Calculated properties

## H2O2-induced Ge–Ge bond oxidation in a Ge(OH)3-GeH3 cluster modeling elemental Ge under aqueous conditions, 3 further explicit waters, etchant at 1 mol/L, multistep oxidation
ωB97M-V/C-PCM//B3LYP-D4 results
remark: this method missed its lab check; the change with temperature is unreliable; ωB97M-V's barriers for Ge and SiGe are far above those from measured etch rates
log10 of the Eyring rate constant per bond (s⁻¹) at 80 °C and 1 M etchant: -5.4

## reaction in which aqueous peracetic acid oxidizes the germanium–hydrogen bond of the GeH2(SiH3)-H cluster model for SiGe, 3 further explicit waters, etchant at 1 mol/L, one-step oxidation
LC-ωPBE-D3(BJ)/SMD//B3LYP-D4 results
remark: this method missed its lab check; the change with temperature is unreliable; B3LYP-D4 and ωB97M-V disagree, so the saddle may be misplaced; ωB97M-V's barriers for Ge and SiGe are far above those from measured etch rates
log10 of the Eyring rate constant per bond (s⁻¹) at 80 °C and 1 M etchant: -11.2

## aqueous cleavage of the Sn-O bond of Sn(CH3)(OH)2-OSn(OH)2CH3 (a cluster model of a tin-oxo resist) by oxalic acid, 3 further explicit waters, etchant at 1 mol/L, a path on which the metal first binds the new group
r2SCAN-D4/SMD//B3LYP-D4 results
remark: this method missed its lab check; the change with temperature is unreliable; the metal has fewer neighbors than in many solids, so may react far more easily than its film; the metal may hold too few waters; ωB97M-V's barriers on metals are below measured ones; forms with a further bridge, which can be much lower, were left out
log10 of the Eyring rate constant per bond (s⁻¹) at 80 °C and 1 M etchant: 8.1

## oxidation by aqueous HO2⁻ of the Ge–Ge bond in germanium modeled as a GeH(OH)2–GeH3 cluster, 3 further explicit waters, etchant at 1 mol/L, multistep oxidation
PBE0-D3(BJ)/SMD//B3LYP-D4 results
remark: this method missed its lab check; the change with temperature is unreliable; ωB97M-V's barriers for Ge and SiGe are far above those from measured etch rates
log10 of the Eyring rate constant per bond (s⁻¹) at 80 °C and 1 M etchant: 0.8

## Si–Si oxidation reaction between the HO2⁻ anion and the Si(OH)3–SiH2OH molecular cluster model of silicon in water, 3 further explicit waters, etchant at 1 mol/L, multistep oxidation
r2SCAN-D4/SMD//B3LYP-D4 results
remark: this method missed its lab check; the change with temperature is unreliable; rough, as its top isn't a saddle
log10 of the Eyring rate constant per bond (s⁻¹) at 80 °C and 1 M etchant: 8.4

## Si-H bond breaking by aqueous HF2⁻ etchant on silicon (Si(SiH3)2(OH)-H cluster model), 3 further explicit waters, etchant at 1 mol/L, associative path
PBE0-D3(BJ)/SMD//B3LYP-D4 results
remark: this method missed its lab check; the change with temperature is unreliable
log10 of the Eyring rate constant per bond (s⁻¹) at 80 °C and 1 M etchant: 2.7

## Si–O bond cleavage by aqueous H2F3⁻ in the low-k organosilicate cluster model Si(CH3)(OH)2-OSiH3, 3 further explicit waters, etchant at 1 mol/L, associative path
r2SCAN-D4/SMD//B3LYP-D4 results
remark: this method missed its lab check; the change with temperature is unreliable
log10 of the Eyring rate constant per bond (s⁻¹) at 80 °C and 1 M etchant: 3.8

## the aqueous oxidation of the Si-H bond of SiH(SiH3)2-H (a cluster model of silicon) by H2SO5, 3 further explicit waters, etchant at 1 mol/L, its parts already together, one-step oxidation
LC-ωPBE-D3(BJ)/SMD//B3LYP-D4 results
remark: this method missed its lab check; the change with temperature is unreliable; B3LYP-D4 and ωB97M-V disagree, so the saddle may be misplaced
log10 of the pseudo-first-order Eyring rate constant per bond in s⁻¹ at 80 °C and 1 mol/L preassociated etchant: -12.7
log10 of the pseudo-first-order Eyring rate constant per bond in s⁻¹ at 130 °C and 1 mol/L preassociated etchant: -10.5

## OH⁻ attack on a SiH(GeH3)2-GeH3 cluster representing SiGe with Si–Ge bond rupture in aqueous medium, 3 further explicit waters, etchant at 1 mol/L, associative path
PBE0-D3(BJ)/SMD//B3LYP-D4 results
remark: this method missed its lab check; the change with temperature is unreliable; ωB97M-V's barriers for Ge and SiGe are far above those from measured etch rates
log10 of the Eyring rate constant per bond (s⁻¹) at 80 °C and 1 M etchant: 2.2

## F⁻-assisted aqueous reaction Si(NH2)3-NH2 + H2O (Si–N cleavage, silicon nitride cluster model), 3 further explicit waters, etchant at 1 mol/L, associative path
LC-ωPBE-D3(BJ)/SMD//B3LYP-D4 results
remark: this method missed its lab check; the change with temperature is unreliable; ωB97M-V's Si-N barriers are far below those from measured etch rates
log10 of the Eyring rate constant per bond (s⁻¹) at 80 °C and 1 M etchant: -2.4

## H3PO4-assisted hydrolysis of the Si–Si bond in the silicon cluster model Si(SiH3)F2-SiH3 in aqueous solution, 3 further explicit waters, etchant at 1 mol/L, associative path
LC-ωPBE-D3(BJ)/SMD//B3LYP-D4 results
remark: this method missed its lab check; the change with temperature is unreliable
log10 of the Eyring rate constant per bond (s⁻¹) at 80 °C and 1 M etchant: -3.3
log10 of the Eyring rate constant per bond (s⁻¹) at 160 °C and 1 M etchant: -2.1

## the aqueous cleavage of the Si-Br bond of Si(SiH3)3-Br (a cluster model of silicon after a halogen's etch) by water (helped by F⁻), 3 further explicit waters, etchant at 1 mol/L, associative path
ωB97M-V/C-PCM//B3LYP-D4 results
remark: this method missed its lab check; the change with temperature is unreliable; rough, as its top isn't a saddle
log10 of the Eyring rate constant per bond (s⁻¹) at 80 °C and 1 M etchant: 6.7